monoclinic zirconium(IV) oxide [P2<sub>1</sub>/c, monoclinic], Ga<sub>Zr</sub>, spin state with total moment 1 μB for defect charge 0 and 0 μB for defect charge -1 / r²SCAN (remark: the same atoms are lower as another defect; such energies were too low in their lab check) / E<sub>em</sub> for electron capture at q = 0 (vertical, if radiative): 2.98 eV
the product complex of the gas-phase protolysis WH(O)2Cl + H2 → WH2(O)2 + HCl, singlet / PW6B95-D3(BJ)//ωB97X-D3(BJ) (remark: not checked against measurements) / enthalpy minus the summed enthalpies of the isolated reactants, all at 298 K: 117.1 kJ mol⁻¹
α-quartz silicon(IV) oxide [P3<sub>2</sub>21, trigonal], nearest-neighbor Zr<sub>Si</sub>–Zr<sub>Si</sub> pair, charge -1, spin 1/2, about C1 symmetry, nucleus: O with 1 Si at 1.59 Å and 1 Zr at 1.97 Å, 1.97 Å from the atom with the most spin / DD-PBE0 on HSE06 geometries (remark: a lower, rearranged state exists) / Fermi contact hyperfine coupling a<sub>iso</sub> of ¹⁷O: -11.2 MHz / anisotropic ¹⁷O hyperfine coupling constant b (A∥ = a + 2b): -2.12 MHz / oxygen-17 quadrupole coupling constant (QCC): -2.76 MHz / Voronoi spin population of the atom: 0.018 electrons
OH-terminated a-Al<sub>2</sub>O<sub>3</sub>, reconstructed, then dosed with HF at 7.2 nm⁻², recoil ejection of AlF2 from the surface, centre-of-mass kick of 11.28 eV on AlF<sub>2</sub> along the outward normal, anchored by 1 Al-O and 2 Al-F bonds, Al lying 1.99 Å under the highest atom, 1.11 nm² cell, 0 K, one trajectory / r2SCAN molecular dynamics (remark: may be off, as the trajectory didn't conserve energy well; a learned potential made the glass) / ΔPE at 10.3 fs: 1.62 eV / ΔPE at 19.3 fs: 3.31 eV / ΔPE at 31.3 fs: 4.69 eV / ΔPE at 46.3 fs: 5.36 eV / ΔPE at 62.8 fs: 5.64 eV / ΔPE at 82.3 fs: 6.30 eV
zinc-blende BP [F-43m], interstitial Ta, charge +1 / GGA-PBEsol (remark: from a small supercell, whose images affect the defect strongly) / on-site IFC of Ta (softest axis): 33.2 eV/Å² / on-site IFC of Ta (intermediate axis): 33.2 eV/Å² / on-site force constant of Ta along the stiffest direction: 47.1 eV/Å²
amorphous oxide of In and Ga in the atomic ratio 1:2, O atom (bonded to 3 Ga; 3.57 Å from the defect) at interstitial H (charge +1; as a hydroxyl; nearest metals Ga at 2.3 Å, Ga at 2.4 Å, In at 2.8 Å, Ga at 3.0 Å and Ga at 3.0 Å) / HSE06 on r2SCAN geometries (remark: such values missed their lab check; a learned potential made the glass) / ¹⁷O quadrupolar coupling constant C_Q: 5.55 MHz
2H-aluminium nitride, nearest-neighbor Si<sub>Al</sub>–Ca<sub>Al</sub> pair, charge +1, spin 1/2, about C1 symmetry, nucleus: N with 3 Al at 1.90 to 1.94 Å and 1 Ca at 2.22 Å, with the most spin / PBEsol on HSE06 geometries / ¹⁴N isotropic hyperfine coupling constant: 15.5 MHz / ¹⁴N anisotropic hyperfine constant b (A∥ = a + 2b): 25.7 MHz / ¹⁴N NQCC: 3.31 MHz / Voronoi spin population of the atom: 0.545 electrons
cubic yttrium sesquioxide [Ia-3, cubic], Ti<sub>Y</sub>, charge 0, spin 1/2, on the Y site with 6 O at a mean 2.28 Å, about S6 symmetry, nucleus: Ti with 6 O at 2.14 to 2.16 Å, part of the defect and with the most spin / DD-PBE0 on HSE06 geometries (remark: transition-metal guests' couplings missed their lab check; much of the isotropic part may be the PAW potential's error; the orbital term is left out, and may be large) / ⁴⁷Ti isotropic hyperfine coupling constant: 34.6 MHz